First-principles data

(Sr, Ge) co-doped layered hexagonal AlN with 4.17% Sr and 4.17% Ge on the cation sites, layers held flat, zero pressure, one Al₄₄Sr₂Ge₂N₄₈ SQS by LDA (remark: not checked against measurements) → energy relative to the wurtzite phase 239.2 meV per formula unit
amorphous WO₃ network, reaction W-O + HCl → W-Cl + H-O of one molecule with one W-O bond, at one 1.7 Å bond picked for a low transition state, with the attacked W bonded to 4 O, and the leaving O to 1 W by PBE0-D3(BJ) on r2SCAN+rVV10 geometries (remark: a learned potential made the glass; its cells are open ones, with large voids; the molecule splits at another bond first; the attacked bond doesn't fully break) → calculated gap of the cell at Γ (in the product) 4.27 eV
ordered Ga₀.₈₇₅Al₀.₁₂₅As (F-43m), substitutional K on the Al site (K_Al), ordered alloy, at the chemical-potential limit that minimizes the defect formation energy, μ_K = -1.08 eV and μ_Al = -1.06 eV referenced to the elements by r2SCAN with HSE06 band edges + a polaron self-interaction correction (remark: not converged with the cell's size; not checked against measurements) → formation energy with Fermi level at valence band top (charge -1) 4.29 eV, formation energy with Fermi level in mid gap 3.54 eV
SiO₂(101) (α-cristobalite, 4.9 single silanols/nm²), band of the O-H stretch of weakly hydrogen-bonded OH bonded to Si (the lower in wavenumber of 2 such; one mode per cell) at the reacting site before the step O-SiMe3* + HfCl4 → O-HfCl3* + SiMe3Cl (earlier: SiMe3(NMe2) binds at O-H and loses NMe2 as HNMe2), cell area 1.6 nm² by r2SCAN+rVV10 (remark: such values missed their lab check in r2SCAN+rVV10; rough for a hydrogen-bonded group) → anharmonic wavenumber (Morse estimate) 3499 cm-1
OH/H-terminated Ge(100)-(2×1), one OH and one H per dimer with the OH all on one side of the row, with 2.3 OH per nm² replaced by Cl, 1.28 nm² surface cell by r2SCAN+rVV10 → mean Bader charge (added Cl bonded to 1 Ge) -0.55 e, mean Cl-Ge bond length (added Cl bonded to 1 Ge) 2.179 Å
the gas-phase ligand exchange HfH(CH3O)3 + SiH4 → HfH2(CH3O)2 + SiH3OCH3 by PW6B95-D3(BJ)//ωB97X-D3(BJ) (remark: not checked against measurements; the saddle lies below the separated products) → activation enthalpy at 298 K (from separated reactants, singlet path) 44.8 kJ/mol
P out-diffusion at the Si/Ti-terminated Ti₅Si₃(0001) surface, P_sub → P_ads at 2.1 atoms nm⁻², minimum-energy sites, subsurface site taken within the first 2.15 Å by r2SCAN+rVV10 on rescaled rev-vdW-DF2 geometries (remark: not checked against measurements; the slab may have a lower magnetic state) → overall barrier (without zero-point energy) 2.92 eV
SiI₃CH₃* → CH₃* + SiI₃* on HfSi(210) (Si-term., b < c < a) by r2SCAN+rVV10//rev-vdW-DF2 (remark: the same calculation in rev-vdW-DF2 missed its lab check; an adsorbate has partly split; it probably has a faster way to split; only an estimate, as no saddle converged) → activation barrier from the adsorbed reactant 0.95 eV
gas-phase reaction GeH₄ + (CH₃)₃CNH₂ → GeH₃NHC(CH₃)₃ + H₂ by transition-state theory with Eckart tunneling on CCSD(T)//ωB97X-D3(BJ) (remark: the same calculation in ωB97M-V missed its lab check on rates; its basis overbinds saddles with such heavy atoms, so the barrier is probably too low) → log10 of the rate constant in cm³ molecule⁻¹ s⁻¹ (100 °C, high-pressure limit) -41.1, log10 of the rate constant in cm³ molecule⁻¹ s⁻¹ (200 °C, high-pressure limit) -35.4, log10 of the rate constant in cm³ molecule⁻¹ s⁻¹ (300 °C, high-pressure limit) -31.5, log10 of the rate constant in cm³ molecule⁻¹ s⁻¹ (400 °C, high-pressure limit) -28.8
GaN, substitutional Be on the Ga site next to substitutional As on the N site (Be_Ga–As_N), charge state +1 by r2SCAN (remark: such values missed their lab check, which had only other elements) → initial-state Ga 2p binding-energy shift from the perfect crystal (one atom 2.9 Å from the defect's centre) 0.87 eV, initial-state Ga 2p binding-energy shift from the perfect crystal (one atom 3.0 Å from the defect's centre) 0.52 eV, initial-state Ga 2p binding-energy shift from the perfect crystal (one atom 3.1 Å from the defect's centre) 0.50 eV, initial-state Ga 2p binding-energy shift from the perfect crystal (one atom 3.2 Å from the defect's centre) 0.25 eV, initial-state Ga 2p binding-energy shift from the perfect crystal (one atom 3.5 Å from the defect's centre) 0.28 eV, initial-state Ga 2p binding-energy shift from the perfect crystal (one atom 3.6 Å from the defect's centre) 0.20 eV
amorphous oxide of Ga and Zn in the atomic ratio 2:1, O atom (bonded to 3 Ga; 3.35 Å from the defect) at an O vacancy with one H 3.4 Å away (charge +1; as H on metal; the missing O was bonded to 2 Ga and 1 Zn; the metals nearest to the vacant site are Ga at 1.7 Å, Ga at 2.0 Å, Zn at 2.1 Å, Ga at 3.3 Å and Zn at 3.4 Å) by LAK on r2SCAN geometries (remark: such values missed their lab check; a learned potential made the glass) → quadrupole coupling C_Q of ¹⁷O 5.24 MHz
polar o-phase (Pca21) ZrO₂ containing uncompensated O vacancies at a site concentration of 1.56%, (111) film at -2% biaxial strain, Zr32O63 cell, lowest unconstrained path found for polarization reversal in 32 formula units by r2SCAN+rVV10 → volume per cation site (at the transition state) 33.23 Å³, calculated band gap (at the transition state) 1.92 eV
ZnSe, Zn vacancy next to substitutional Li on the Zn site (V_Zn–Li_Zn), charge state -1, Cs symmetry by PBEsol at r2SCAN's lattice → mean distance from Li to 3 Se neighbours (for the defect's Li, 64-site cell, one k-point) 2.470 Å
amorphous In-Ga-Zn oxide (In:Ga:Zn = 1:4:1), Ga atom (neighbours O at 1.89, 1.94, 2.04 and 2.06 Å; H at 1.59 Å; nearest metal Ga at 3.06 Å; 1.59 Å from the defect) at an O vacancy holding one H (charge +1; as H on metal; the missing O was bonded to 1 In and 2 Ga; nearest metals Ga at 2.0 Å, In at 2.1 Å, Ga at 2.2 Å, Ga at 3.1 Å and In at 3.6 Å) by LAK ΔSCF on r2SCAN geometries (remark: not checked against measurements; a learned potential made the glass; without the cell's charged background, about 0.2 eV higher per unit of positive charge) → core-level Ga 2p binding-energy shift (relative to its element's mean in the defect-free film) -0.46 eV
an extra Cr atom in amorphous Si3N4, Fermi level at mid-gap by DD-PBE0 on r2SCAN geometries (remark: not checked against measurements; a learned potential made the glass; no lower charge was tried; the guest binds to a flaw of the glass in some cells) → most stable charge state 0.00 e
amorphous oxide of In and Zn in the atomic ratio 1:2, O atom (bonded to 4 Zn; 2.94 Å from the defect) at an O vacancy (charge 0; the missing O was bonded to 2 In and 2 Zn; nearest metals In at 1.7 Å, Zn at 2.1 Å, Zn at 2.4 Å, In at 2.6 Å and Zn at 3.2 Å) by HSE06 on r2SCAN geometries (remark: such values missed their lab check; a learned potential made the glass; it may ionize in a larger cell) → quadrupole coupling C_Q of ¹⁷O 2.37 MHz
unpassivated (0001) face of hexagonal La₂O₃, ordered monolayer of the thiol C4H10S (R-SH → RS* + H*, R = butyl, H* on a surface anion), 3.74 × 10¹⁴ molecules/cm², 2 per cell by rev-vdW-DF2 (remark: this kind of calculation missed its lab check; includes a rearrangement of the surface) → monolayer thickness (from the uncoated surface's top atom to the molecules', not counting H) 5.3 Å
Al diffusion along the coincidence interface of Cu(001) with TiN(001), matched at 13:9 surface cells, rotated by 33.7°, TiN strained by 1.5% and 1.5% by PBEsol (remark: the same calculation in r2SCAN missed its lab check; an idealized interface) → segregation energy from its most stable site in bulk Cu (negative if bound) -0.22 eV
adsorbate-free Ta(110), Ga atom (in C2H6Ga; bonded to 2 C, and to 4 Ta of the surface) of the adsorbed product of the step GaMe3 → GaMe2* + Me*, adsorption density 0.81 nm⁻² by RPBE ΔSCF on r2SCAN+rVV10 geometries (remark: not checked against measurements; the product may have lower forms) → core-level Ga 2p3/2 binding-energy shift (relative to Ga bonded to 3 C in gaseous GaMe3, after adding the adsorbate-free surface's work function) -2.19 eV
H_i defect in amorphous In-Ga-Zn oxide, cation ratio In:Ga:Zn = 1:3:2, model 3 (168 atoms/cell) by HSE06 (relaxed in HSE06) + transition-state theory with r2SCAN prefactors (remark: a learned potential made the glass; the activation energy is too high, to judge by measurements) → log10 of the defect's diffusivity in cm²/s (at 100 °C, Fermi level at the conduction band minimum, with trapping at charge -1) -23.2
ZB AlN containing 4.17% boron and 4.17% gadolinium (cation basis), zero pressure, one Al₄₄B₂Gd₂N₄₈ SQS by HSE06 on r2SCAN+rVV10 geometries (remark: not checked against measurements; 4f levels left out) → highest filled level relative to the wurtzite phase's (aligned at the anions) 0.13 eV, lowest empty level relative to the wurtzite phase's (aligned at the anions) -1.03 eV
amorphous In-Zn oxide (In:Zn = 2:1), O atom (bonded to 3 In; 2.13 Å from the defect) at an O vacancy holding one H (charge -1; as H on metal; the missing O was bonded to 4 In; nearest metals In at 2.0 Å, In at 2.2 Å, In at 2.3 Å, In at 2.6 Å and Zn at 3.5 Å) by r2SCAN (remark: such values missed their lab check; a learned potential made the glass; it may ionize in a larger cell; metals trap two of the electrons, and in HSE06 such forms are almost never as stable as charge +1) → quadrupole coupling C_Q of ¹⁷O 4.60 MHz, field-gradient asymmetry η 0.49
the reaction HCHO* → CH2* + O* on Mo(110) precovered with 2.3 acac per nm², 1.75 nm² cell, acac: acetylacetonate by rev-vdW-DF2 (remark: the layer has a lower arrangement that the search missed) → C-O distance in the transition state (breaking bond) 1.92 Å, magnitude of the transition state's imaginary frequency (rigid slab) 483 cm-1, net Bader charge on the adsorbate in the transition state -1.30 e, zero-point correction to the forward barrier -0.07 eV
diffusion of the pair of substitutional O and a vacancy on N sites in bulk WC-type TaN by RPBE (remark: not checked against measurements) → migration barrier 3.52 eV